{"formula": "H2/fluorinated w-ZnO(10-10) (11.9 F nm⁻²)", "case": "associative (non-dissociative) adsorption at 0.75 nm⁻²", "xc": "r²SCAN+rVV10", "remark": "the surface is metastable, as it has a lower form", "closest-contact distance between adsorbate H and surface Zn atoms not bonded to each other [Å]": 3.03, "largest change in hydrogen-hydrogen bond length on adsorption [Å]": 0.004}